Ag₃Au₁₃ (space group Amm2), substitutional Li on the Ag site (Li_{Ag}) (next to 2 Ag and 10 Au), substituted fraction x = 1/6 by DFT-PBEsol => substitution energy E_sub -1.10 eV
Co2ZrSi2 (space group I4/mmm), Sc substituting for Co, 1 in 10 by r2SCAN+rVV10 => substitution energy E_sub 1.98 eV
Zn₂CdMgTe₄ (space group Amm2), substitutional Al on the Zn site (Al_{Zn}), substituted fraction x = 1/8 by PET-OMat-S (machine-learned potential) => substitution energy E_sub 0.55 eV
magnesium tetraphosphide (MgP₄) (space group P1̄), substitutional Te on the P site (Te_{P}) (4-fold site), substituted fraction x = 1/24 by DFT (LDA) (remark: doubtful: it includes the strain energy of another functional's geometry) => substitution energy E_sub 1.18 eV
gamma-CuTi-type AgTi, substitutional Cd on the Ag site (Cd_{Ag}), substituted fraction x = 1/16 by DFT-HSE06 => substitution energy E_sub -0.08 eV
SnPb₄S₃Se₂ (space group Imm2), substitutional Ge on the Pb site (Ge_{Pb}) (site 4 of 4), substituted fraction x = 1/12 by DFT-PBEsol => substitution energy E_sub 0.77 eV
L12 Pt₃Mn (space group Pm3̄m), substitutional Ga on the Mn site (Ga_{Mn}), substituted fraction x = 1/8 by DFT (LDA) => substitution energy E_sub -0.82 eV
orthorhombic LaTiO3 (space group Pnma), Sc substituting for La, 1 in 8 by DFT-r2SCAN => substitution energy E_sub 1.47 eV